[PBEsol on r2SCAN geometries] GaAs (F-43m, cubic), shear displacement of 1/2[1-10] across the (111) slip plane, shuffle-type slip, 2×10²⁰ h⁺/cm³ of free carriers (remark: not checked against measurements): γ_us (normal and lateral relaxation) = 1050 mJ/m²
[PBEsol on r2SCAN geometries] CuBe (Pm-3m, cubic), shear displacement of 1/2[1-11] across the (110) slip plane (remark: not checked against measurements): γ_us (normal relaxation only) = 752 mJ/m², generalized stacking fault energy (GSFE) at the end of the slip path, relaxed only normal to the fault plane = 323 mJ/m²
[PBEsol on r2SCAN geometries] RhAl (Pm-3m, cubic), shear displacement of 1/2[11-1] across the (112) slip plane (remark: not checked against measurements; the energy rises all the way to the end): γ_us (normal relaxation only) = 1514 mJ/m²
[PBEsol on r2SCAN geometries] BeO (P6_3mc, hexagonal), shear displacement of 1/3[-12-10] across the (10-10) slip plane, interplanar spacing at the slip plane 1.51 Å, 3% compressive strain normal to the slip plane, work against the constant normal stress included (remark: not checked against measurements): γ_us (normal relaxation only) = 2961 mJ/m²
[LDA on r2SCAN geometries] CdSe (F-43m, cubic), shear displacement of 1/2[110] across the (001) slip plane, interplanar spacing 1.53 Å at the slip plane (remark: not checked against measurements): γ_us (normal relaxation only) = 1097 mJ/m²
[RPBE on r2SCAN geometries] Pd (Fm-3m, cubic), shear displacement of 1/6[11-2] across the (111) slip plane, ε_zz = −3% (z ∥ plane normal), enthalpy at the corresponding fixed σ_zz (remark: not checked against measurements): γ_us (normal relaxation only) = 272 mJ/m², generalized stacking fault energy (GSFE) at the end of the slip path, relaxed only normal to the fault plane = 165 mJ/m²
[LDA on r2SCAN geometries] ZnSe (F-43m, cubic), shear displacement of 1/2[1-10] across the (111) slip plane, shuffle-type slip, both in-plane axes elongated by 2% (remark: not checked against measurements): γ_us (normal and lateral relaxation) = 781 mJ/m²
[HSE06 on r2SCAN geometries] InP (F-43m, cubic), shear displacement of 1/2[1-10] across the (111) slip plane, shuffle-type slip, 10×10²⁰ h⁺/cm³ of free carriers (remark: not checked against measurements): γ_us (normal and lateral relaxation) = 923 mJ/m²
[RPBE on r2SCAN geometries] HfN (Fm-3m, cubic), shear displacement of 1/2[1-10] across the (110) slip plane (remark: not checked against measurements): γ_us (normal relaxation only) = 1153 mJ/m²
[LDA on r2SCAN geometries] Zr (P6_3/mmc, hexagonal), shear displacement of 1/3[-1-123] across the (11-22) slip plane (remark: not checked against measurements): γ_us (normal relaxation only) = 1009 mJ/m²
[RPBE on r2SCAN geometries] NiAl (Pm-3m), slip by 1/2[1-11] on (110), under 2% tensile biaxial strain in the plane (remark: not checked against measurements; the energy rises all the way to the end): γ_us (normal and lateral relaxation) = 708 mJ/m²
[r2SCAN] ZnO (P6_3mc, hexagonal), shear displacement of 1/3[-12-10] across the (10-10) slip plane, interplanar spacing 1.87 Å at the slip plane, free-electron concentration 10×10²⁰ cm⁻³ (remark: not checked against measurements): γ_us (normal relaxation only) = 1120 mJ/m², normalized displacement at the GSFE curve maximum, with atoms relaxed only normal to the fault plane = 0.5, maximum restoring stress, relaxation along the plane normal only = 11.71 GPa
[LDA on r2SCAN geometries] Pb (Fm-3m, cubic), shear displacement of 1/6[11-2] across the (111) slip plane (remark: not checked against measurements): γ_us (normal relaxation only) = 47.9 mJ/m², generalized stacking fault energy (GSFE) at the end of the slip path, relaxed only normal to the fault plane = 36.4 mJ/m²
[PBEsol on r2SCAN geometries] ZrN (Fm-3m, cubic), shear displacement of 1/2[1-10] across the (110) slip plane, ε_∥ = +2% (biaxial, in-plane, tension positive) (remark: not checked against measurements): γ_us (normal relaxation only) = 1413 mJ/m²
[HSE06 on r2SCAN geometries] CdS (F-43m, cubic), shear displacement of 1/2[1-10] across the (110) slip plane (remark: not checked against measurements): γ_us (normal and lateral relaxation) = 714 mJ/m²
[r2SCAN] PdGe (Pnma, orthorhombic), slip on (101) with slip vector [010], interplanar spacing at the slip plane 1.60 Å, lattice parameters b < a < c (remark: not checked against measurements): γ_us (normal relaxation only) = 906 mJ/m², normalized displacement at the GSFE curve maximum, with atoms relaxed only normal to the fault plane = 0.5, maximum restoring stress, relaxation along the plane normal only = 7.95 GPa
[PBEsol on r2SCAN geometries] InN (P63mc), slip by 1/3[-12-10] on (10-10), between atomic planes 2.03 Å apart, under 2% tensile biaxial strain in the plane (remark: not checked against measurements): γ_us (normal relaxation only) = 1557 mJ/m²
[r2SCAN] TiO2 (P4_2/mnm, tetragonal), slip on (010) with slip vector [001], interplanar spacing 0.90 Å at the slip plane (remark: not checked against measurements; the crystal is soft or unstable, so it depends on the cell's height): γ_us (normal and lateral relaxation) = 1597 mJ/m², fractional slip displacement at the energy maximum, with lateral as well as normal relaxation = 0.5
[PBEsol on r2SCAN geometries] BAs (F-43m, cubic), shear displacement of 1/6[11-2] across the (111) slip plane, glide set, free-electron concentration of 2×10²⁰ cm⁻³ (remark: not checked against measurements): γ_us (normal relaxation only) = 2371 mJ/m², generalized stacking fault energy (GSFE) at the end of the slip path, relaxed only normal to the fault plane = 34.5 mJ/m²
[PBEsol on r2SCAN geometries] Be (P63/mmc), slip by 1/3[-12-10] on (10-10) (remark: not checked against measurements): γ_us (normal relaxation only) = 1069 mJ/m²
[LDA on r2SCAN geometries] PbS (Fm-3m, cubic), shear displacement of 1/2[1-10] across the (110) slip plane (remark: not checked against measurements; the crystal is soft or unstable, so it depends on the cell's height): γ_us (normal relaxation only) = 499 mJ/m²
[RPBE on r2SCAN geometries] Pt (Fm-3m, cubic), shear displacement of 1/2[1-10] across the (111) slip plane (remark: not checked against measurements): γ_us (normal and lateral relaxation) = 282 mJ/m²
[LDA on r2SCAN geometries] GaSb (F-43m, cubic), shear displacement of 1/6[11-2] across the (111) slip plane, glide set, biaxially compressed by 2% parallel to the slip plane (remark: not checked against measurements): γ_us (normal relaxation only) = 1171 mJ/m², generalized stacking fault energy (GSFE) at the end of the slip path, relaxed only normal to the fault plane = 44.4 mJ/m²
[HSE06 on r2SCAN geometries] SiC (P6_3mc, hexagonal), shear displacement of 1/3[-1100] across the (0001) slip plane, 4H polytype, glide set, n = 10×10²⁰ cm⁻³ (free electrons) (remark: not checked against measurements): γ_us (normal relaxation only) = 3115 mJ/m², generalized stacking fault energy (GSFE) at the end of the slip path, relaxed only normal to the fault plane = -41.4 mJ/m²